tetragonal distrontium rhodate in I4/mmm
functional: DFT-r2SCAN
electronic density of states near the Fermi level (within about 0.2 eV): 0.302 states/eV per atom
spin polarisation near the Fermi level: -86.74 %
maximum spin magnetic moment on a single atom: 0.728 Bohr magnetons

LaPd2As2 in I4/mmm, +2% biaxial strain in the (001) plane, other dimensions held
functional: DFT-PBE
electronic density of states near the Fermi level (within about 0.2 eV): 0.323 states/eV per atom
strain energy per atom: 10.40 meV/atom
avg. in-plane stress (+ = tension): 3.845 GPa